Calculated properties

| crystal | case | method | remark | transition-state energy relative to the isolated neutral passivated site and gas-phase HF [eV] |
|---|---|---|---|---|
| Ga dangling bond with two As and one O back-bond near the Al2O3/Ga-terminated GaAs(001) interface | 0.8 Å into the GaAs from interface 1, the upper cation-terminated (001) face of GaAs against Al2O3, total charge 0, reaction: Ga-H + HF → Ga-F + H2 | HSE06 hybrid DFT | one path at one site in one model; a doubtful saddle; no saddle lies above both ends; not checked against measurements | 0.94 |
| As dangling bond with one As, one Ga and one In back-bond near the Al2O3/As-terminated In0.5Ga0.5As(001) interface | 1.3 Å into the In0.5Ga0.5As from interface 1, the upper As-terminated (001) face of In0.5Ga0.5As against Al2O3, total charge 0, reaction: As-H + HF → As-F + H2 | HISS | one path at one site in one model; an end point may not be fully relaxed; more than one step, with one saddle converged; not checked against measurements | 1.65 |